Calculated properties

optB86b-vdW predicts that a neutral boron-site vacancy (V_B) (next to 4 N) in B3N2P (P3m1) (simulation box of 24 atoms) (remark: doubtful) has a density of states within about 0.4 eV of the Fermi energy of 0.113 states/eV per atom.